Within rev-vdW-DF2, bond scission in Ta(CH3O)4(NH2)* to give Ta(CH3O)4* and NH2* on the N-terminated ε-TaN(10-11) slab is found to have a transition-state Ta–N bond length for the bond being broken of 3.02 Å, a TS imaginary mode frequency with a frozen slab (absolute value) of 206 cm^-1, a transition-state net Bader charge of the adsorbate of -0.76 e and a zero-point energy contribution to the forward activation barrier of -0.06 eV.